isolated Be⁰–Rh⁰ atom pair, lowest state found, referenced to the free atoms | scalar-relativistic PBE0 (remark: not checked against measurements) | two-body interaction energy at 0.4 Å separation: 730.5 eV | two-body interaction energy at 0.45 Å separation: 524.5 eV | two-body interaction energy at 0.5 Å separation: 385.8 eV | two-body interaction energy at 0.6 Å separation: 220.8 eV | two-body interaction energy at 0.7 Å separation: 130.8 eV | two-body interaction energy at 0.8 Å separation: 77.55 eV
isolated Cu⁰–Hf⁰ atom pair, lowest state found, referenced to the free atoms | scalar-relativistic Hartree-Fock (remark: not checked against measurements) | two-body interaction energy at 0.8 Å separation: 402.9 eV | two-body interaction energy at 0.9 Å separation: 235.7 eV
isolated Ar⁰–Br⁰ atom pair, lowest state found, referenced to the free atoms | scalar-relativistic PBE0 (remark: not checked against measurements) | two-body interaction energy at 0.2 Å separation: 11551.2 eV | two-body interaction energy at 0.25 Å separation: 7065.7 eV | two-body interaction energy at 0.3 Å separation: 4594.7 eV | two-body interaction energy at 0.35 Å separation: 3162.1 eV | two-body interaction energy at 0.4 Å separation: 2280.6 eV | two-body interaction energy at 0.45 Å separation: 1671.0 eV
isolated Cu⁰–Se⁰ atom pair, lowest state found, referenced to the free atoms | scalar-relativistic LDA (remark: not checked against measurements) | two-body interaction energy at 0.6 Å separation: 858.7 eV | two-body interaction energy at 0.7 Å separation: 499.2 eV | two-body interaction energy at 0.8 Å separation: 287.5 eV | two-body interaction energy at 0.9 Å separation: 164.0 eV | two-body interaction energy at 1 Å separation: 96.02 eV | two-body interaction energy at 1.1 Å separation: 57.57 eV
isolated O⁰–Se⁰ atom pair, lowest state found, referenced to the free atoms | scalar-relativistic r2SCAN (remark: not checked against measurements) | two-body interaction energy at 1 Å separation: 34.10 eV | two-body interaction energy at 1.1 Å separation: 16.27 eV | two-body interaction energy at 1.2 Å separation: 5.995 eV | two-body interaction energy at 1.3 Å separation: 0.243 eV | two-body interaction energy at 1.4 Å separation: -2.816 eV | two-body interaction energy at 1.5 Å separation: -4.279 eV
isolated Cr⁰–Pt⁰ atom pair, lowest state found, referenced to the free atoms | scalar-relativistic PBE0 (remark: not checked against measurements) | two-body interaction energy at 0.7 Å separation: 716.6 eV | two-body interaction energy at 0.8 Å separation: 408.0 eV | two-body interaction energy at 0.9 Å separation: 240.1 eV
isolated Co⁰–W⁰ atom pair, lowest state found, referenced to the free atoms | scalar-relativistic Hartree-Fock (remark: not checked against measurements) | two-body interaction energy at 0.7 Å separation: 704.2 eV | two-body interaction energy at 0.8 Å separation: 391.8 eV | two-body interaction energy at 0.9 Å separation: 226.7 eV
isolated Mn⁰–Rb⁰ atom pair, lowest state found, referenced to the free atoms | scalar-relativistic r2SCAN (remark: not checked against measurements) | two-body interaction energy at 0.6 Å separation: 867.4 eV | two-body interaction energy at 0.7 Å separation: 514.1 eV | two-body interaction energy at 0.8 Å separation: 307.2 eV | two-body interaction energy at 0.9 Å separation: 185.9 eV | two-body interaction energy at 1 Å separation: 118.0 eV | two-body interaction energy at 1.1 Å separation: 75.81 eV
an isolated pair of neutral Ne and La atoms, lowest electronic state found, relative to the separate atoms | scalar-relativistic r2SCAN (remark: not checked against measurements) | two-body interaction energy at 0.5 Å separation: 1049.1 eV | two-body interaction energy at 0.6 Å separation: 614.6 eV | two-body interaction energy at 0.7 Å separation: 374.7 eV | two-body interaction energy at 0.8 Å separation: 226.5 eV
isolated S⁰–Pd⁰ atom pair, lowest state found, referenced to the free atoms | scalar-relativistic r2SCAN (remark: not checked against measurements) | two-body interaction energy at 0.25 Å separation: 7913.9 eV | two-body interaction energy at 0.3 Å separation: 5247.9 eV | two-body interaction energy at 0.35 Å separation: 3647.4 eV | two-body interaction energy at 0.4 Å separation: 2548.9 eV | two-body interaction energy at 0.45 Å separation: 1823.1 eV | two-body interaction energy at 0.5 Å separation: 1339.2 eV
isolated Ga⁰–Ru⁰ atom pair, lowest state found, referenced to the free atoms | scalar-relativistic ωB97M-V (remark: not checked against measurements) | two-body interaction energy at 0.3 Å separation: 8594.4 eV | two-body interaction energy at 0.35 Å separation: 5767.5 eV | two-body interaction energy at 0.4 Å separation: 3994.2 eV | two-body interaction energy at 0.45 Å separation: 2875.6 eV | two-body interaction energy at 0.5 Å separation: 2098.9 eV | two-body interaction energy at 0.6 Å separation: 1095.4 eV
an isolated pair of neutral Ru and Pd atoms, lowest electronic state found, relative to the separate atoms | scalar-relativistic r2SCAN (remark: not checked against measurements) | two-body interaction energy at 0.8 Å separation: 553.6 eV | two-body interaction energy at 0.9 Å separation: 324.9 eV | two-body interaction energy at 1 Å separation: 195.7 eV | two-body interaction energy at 1.1 Å separation: 120.1 eV | two-body interaction energy at 1.2 Å separation: 74.44 eV | two-body interaction energy at 1.3 Å separation: 46.20 eV
an isolated pair of neutral O and In atoms, lowest electronic state found, relative to the separate atoms | scalar-relativistic LDA (remark: not checked against measurements) | two-body interaction energy at 0.5 Å separation: 794.3 eV | two-body interaction energy at 0.6 Å separation: 438.8 eV | two-body interaction energy at 0.7 Å separation: 253.3 eV | two-body interaction energy at 0.8 Å separation: 151.8 eV | two-body interaction energy at 0.9 Å separation: 93.04 eV | two-body interaction energy at 1 Å separation: 57.19 eV
isolated Y⁰–Ta⁰ atom pair, lowest state found, referenced to the free atoms | scalar-relativistic CCSD(T) (remark: not checked against measurements; lacks spin-orbit coupling, which matters here; less sure, as one determinant describes the pair poorly) | two-body interaction energy at 2.2 Å separation: -1.215 eV
isolated Mg⁰–Ag⁰ atom pair, lowest state found, referenced to the free atoms | scalar-relativistic r2SCAN (remark: not checked against measurements) | two-body interaction energy at 0.2 Å separation: 10227.3 eV | two-body interaction energy at 0.25 Å separation: 6277.4 eV | two-body interaction energy at 0.3 Å separation: 4126.0 eV | two-body interaction energy at 0.35 Å separation: 2873.5 eV | two-body interaction energy at 0.4 Å separation: 2059.1 eV | two-body interaction energy at 0.45 Å separation: 1483.9 eV
an isolated pair of neutral Si and I atoms, lowest electronic state found, relative to the separate atoms | scalar-relativistic LDA (remark: not checked against measurements) | two-body interaction energy at 0.6 Å separation: 816.8 eV | two-body interaction energy at 0.7 Å separation: 496.6 eV | two-body interaction energy at 0.8 Å separation: 306.0 eV | two-body interaction energy at 0.9 Å separation: 195.7 eV | two-body interaction energy at 1 Å separation: 130.1 eV | two-body interaction energy at 1.1 Å separation: 88.75 eV
an isolated pair of neutral B and Ag atoms, lowest electronic state found, relative to the separate atoms | scalar-relativistic MP2 (remark: not checked against measurements) | two-body interaction energy at 1.5 Å separation: 0.591 eV | two-body interaction energy at 1.6 Å separation: -0.737 eV | two-body interaction energy at 1.8 Å separation: -1.869 eV
isolated N⁰–Xe⁰ atom pair, lowest state found, referenced to the free atoms | scalar-relativistic LDA (remark: not checked against measurements) | two-body interaction energy at 1.8 Å separation: 1.540 eV | two-body interaction energy at 2 Å separation: 1.066 eV | two-body interaction energy at 2.2 Å separation: 0.750 eV | two-body interaction energy at 2.4 Å separation: 0.275 eV | two-body interaction energy at 2.6 Å separation: 0.043 eV | two-body interaction energy at 2.8 Å separation: -0.055 eV
isolated He⁰–Al⁰ atom pair, lowest state found, referenced to the free atoms | scalar-relativistic LDA (remark: not checked against measurements) | two-body interaction energy at 2 Å separation: 0.255 eV | two-body interaction energy at 2.2 Å separation: 0.108 eV | two-body interaction energy at 2.4 Å separation: 0.030 eV | two-body interaction energy at 2.6 Å separation: -0.008 eV | two-body interaction energy at 2.8 Å separation: -0.023 eV
isolated Fe⁰–W⁰ atom pair, lowest state found, referenced to the free atoms | scalar-relativistic r2SCAN (remark: not checked against measurements) | two-body interaction energy at 0.3 Å separation: 10526.5 eV | two-body interaction energy at 0.35 Å separation: 6973.7 eV | two-body interaction energy at 0.4 Å separation: 4711.0 eV | two-body interaction energy at 0.45 Å separation: 3274.1 eV | two-body interaction energy at 0.5 Å separation: 2340.2 eV | two-body interaction energy at 0.6 Å separation: 1258.2 eV
isolated Cs⁰–Tl⁰ atom pair, lowest state found, referenced to the free atoms | scalar-relativistic CCSD(T) (remark: not checked against measurements; lacks spin-orbit coupling, which matters here) | two-body interaction energy at 1.2 Å separation: 166.1 eV | two-body interaction energy at 1.3 Å separation: 112.1 eV | two-body interaction energy at 1.4 Å separation: 77.10 eV | two-body interaction energy at 1.5 Å separation: 53.81 eV | two-body interaction energy at 1.6 Å separation: 37.99 eV | two-body interaction energy at 1.8 Å separation: 19.42 eV
an isolated pair of neutral Cd and Tl atoms, lowest electronic state found, relative to the separate atoms | scalar-relativistic ωB97M-V (remark: not checked against measurements) | two-body interaction energy at 0.4 Å separation: 8534.0 eV | two-body interaction energy at 0.45 Å separation: 5963.5 eV | two-body interaction energy at 0.5 Å separation: 4312.3 eV | two-body interaction energy at 0.6 Å separation: 2419.5 eV | two-body interaction energy at 0.7 Å separation: 1402.8 eV | two-body interaction energy at 0.8 Å separation: 835.8 eV
an isolated pair of neutral Ge and La atoms, lowest electronic state found, relative to the separate atoms | scalar-relativistic ωB97M-V (remark: not checked against measurements) | two-body interaction energy at 2.2 Å separation: -1.523 eV | two-body interaction energy at 2.4 Å separation: -2.225 eV
isolated W⁰–Pt⁰ atom pair, lowest state found, referenced to the free atoms | scalar-relativistic r2SCAN (remark: not checked against measurements; lacks spin-orbit coupling, which matters here) | two-body interaction energy at 1.1 Å separation: 180.3 eV | two-body interaction energy at 1.2 Å separation: 109.7 eV | two-body interaction energy at 1.3 Å separation: 66.33 eV | two-body interaction energy at 1.4 Å separation: 39.44 eV | two-body interaction energy at 1.5 Å separation: 22.44 eV | two-body interaction energy at 1.6 Å separation: 11.76 eV
isolated I⁰–Hf⁰ atom pair, lowest state found, referenced to the free atoms | scalar-relativistic LDA (remark: not checked against measurements; lacks spin-orbit coupling, which matters here) | two-body interaction energy at 1.1 Å separation: 191.6 eV | two-body interaction energy at 1.2 Å separation: 126.8 eV | two-body interaction energy at 1.3 Å separation: 84.87 eV | two-body interaction energy at 1.4 Å separation: 57.06 eV | two-body interaction energy at 1.5 Å separation: 37.93 eV | two-body interaction energy at 1.6 Å separation: 24.50 eV
isolated He⁰–Re⁰ atom pair, lowest state found, referenced to the free atoms | scalar-relativistic CCSD(T) (remark: not checked against measurements) | two-body interaction energy at 0.125 Å separation: 6317.6 eV | two-body interaction energy at 0.15 Å separation: 4512.7 eV | two-body interaction energy at 0.2 Å separation: 2499.1 eV | two-body interaction energy at 0.25 Å separation: 1516.2 eV | two-body interaction energy at 0.3 Å separation: 990.8 eV | two-body interaction energy at 0.35 Å separation: 680.4 eV
an isolated pair of neutral F and Ta atoms, lowest electronic state found, relative to the separate atoms | scalar-relativistic Hartree-Fock (remark: not checked against measurements; lacks spin-orbit coupling, which matters here) | two-body interaction energy at 1.4 Å separation: 2.658 eV | two-body interaction energy at 1.5 Å separation: -0.885 eV
isolated Ni⁰–Se⁰ atom pair, lowest state found, referenced to the free atoms | scalar-relativistic LDA (remark: not checked against measurements) | two-body interaction energy at 0.6 Å separation: 829.2 eV | two-body interaction energy at 0.7 Å separation: 478.4 eV | two-body interaction energy at 0.8 Å separation: 280.5 eV | two-body interaction energy at 0.9 Å separation: 161.4 eV | two-body interaction energy at 1 Å separation: 94.04 eV | two-body interaction energy at 1.1 Å separation: 55.48 eV
isolated Al⁰–Ga⁰ atom pair, lowest state found, referenced to the free atoms | scalar-relativistic ωB97M-V (remark: not checked against measurements) | two-body interaction energy at 0.2 Å separation: 7704.4 eV | two-body interaction energy at 0.25 Å separation: 4855.1 eV | two-body interaction energy at 0.3 Å separation: 3175.5 eV | two-body interaction energy at 0.35 Å separation: 2150.0 eV | two-body interaction energy at 0.4 Å separation: 1497.3 eV | two-body interaction energy at 0.45 Å separation: 1075.0 eV
isolated Kr⁰–Rb⁰ atom pair, lowest state found, referenced to the free atoms | scalar-relativistic ωB97M-V (remark: not checked against measurements) | two-body interaction energy at 3.5 Å separation: 0.072 eV | two-body interaction energy at 3.75 Å separation: 0.042 eV
isolated Se⁰–Mo⁰ atom pair, lowest state found, referenced to the free atoms | scalar-relativistic CCSD(T) (remark: not checked against measurements; less sure, as one determinant describes the pair poorly) | two-body interaction energy at 1.2 Å separation: 71.65 eV
isolated Br⁰–Tc⁰ atom pair, lowest state found, referenced to the free atoms | scalar-relativistic MP2 (remark: not checked against measurements) | two-body interaction energy at 0.45 Å separation: 3180.6 eV | two-body interaction energy at 0.5 Å separation: 2269.8 eV | two-body interaction energy at 0.6 Å separation: 1218.1 eV | two-body interaction energy at 0.7 Å separation: 715.0 eV | two-body interaction energy at 0.8 Å separation: 444.7 eV | two-body interaction energy at 0.9 Å separation: 282.8 eV